With DFT-HSE06, we obtain for Mg on the Si site paired with a C-site vacancy in 4H-silicon carbide (4H polytype, charge +1, spin 1/2, on the hexagonal site of Si and the quasi-cubic site of C, about C1 symmetry, nucleus: C with 3 Si at 1.82 to 1.84 Å and 1 Mg at 2.09 Å, 3.39 Å from the atom with the most spin) a carbon-13 contact hyperfine coupling of 10.9 MHz, a dipolar ¹³C hyperfine coupling constant T (A∥ = a_iso + 2T) of 6.39 MHz, a spin-up minus spin-down electron count in the atom's Voronoi cell of 0.062 electrons, a s-projected spin magnetization within the atom's PAW sphere of 0.003 electrons and an integrated p spin density inside the atomic PAW sphere of 0.035 electrons.